{"compound": "tetragonal Ni9Co2Fe", "space_group": "P4/mmm, no. 123", "method": "r²SCAN", "small-sphere absorption in water over the 400–700 nm range [μm²/μm³]": 12, "small-sphere absorption in water over the 700–1350 nm range [μm²/μm³]": 3.8}
{"compound": "cubic GaIrRuHf", "space_group": "F-43m, no. 216", "method": "r²SCAN", "small-sphere absorption in water over the 400–700 nm range [μm²/μm³]": 9.3, "small-sphere absorption in water over the 700–1350 nm range [μm²/μm³]": 2.5}
{"compound": "tetragonal Zn7IrSr2", "space_group": "P-4m2, no. 115", "method": "r²SCAN", "small-sphere absorption in water over the 400–700 nm range [μm²/μm³]": 24, "small-sphere absorption in water over the 700–1350 nm range [μm²/μm³]": 3.8}
{"compound": "cubic Pd3S4", "space_group": "Fd-3m, no. 227", "method": "r²SCAN", "small-sphere absorption in water over the 400–700 nm range [μm²/μm³]": 20, "small-sphere absorption in water over the 700–1350 nm range [μm²/μm³]": 3.6}